Simulation summary

amorphous SiO₂ with 4.1 OH/nm², dicarbonyl(methylcyclopentadienyl)(nitrosyl)molybdenum adsorbed on a full inhibitor layer of acetic acid (bound by AcOH + OH* → C2H3O2* + H2O; 3.4 per nm²), less one molecule per cell,, 1.45 nm² cell by r2SCAN+rVV10 (remark: one patch of a glass that a learned potential made; the slab has a lower form) => shortest distance from the molecule's O to an inhibitor's C 2.76 Å, height of the precursor's Mo above the undisturbed layer's top heavy atom -0.1 Å, net Bader charge of the adsorbed molecule 0.01 e